Computed values

hybrid DFT (HSE06) gives Ba2LuScAu2Te6 [C2/m] (remark: doubtful: it includes the strain energy of another functional's geometry) an excess enthalpy over a mechanical mixture of Cmcm BaScAuTe₃ and Cmcm BaLuAuTe₃ of -0.701 meV per atom.